First-principles data

1. Hf1 O4 Zr1 in Pc, monoclinic, W on the Hf site, spin state with total moment 2 μB for defect charge -2 and 1 μB for defect charge -3: DD-r2SCAN (remark: one charge is never the lowest (negative U); from an extrapolated curve; such barriers missed their lab check, and real ones can be far lower) height of the crossing point above the initial-state minimum in the configuration coordinate diagram, electron capture at q = -2 0.10 eV, non-radiative electron-capture barrier by Marcus theory, starting from charge state -2 0.05 eV